Calculated properties

When the (11-20) surface plane of HfVN2 in P-6m2, #187 (7.1-Å-thick slab) is calculated with DFT-r2SCAN (remark: doubtful: it includes the strain energy of another functional's geometry), the surface energy is 1.60 J/m². When the (100) surface plane of matlockite-type PbFBr (6.2-Å-thick slab) is calculated with rev-vdW-DF2 (remark: doubtful: it includes the strain energy of another functional's geometry), the surface energy is 0.47 J/m².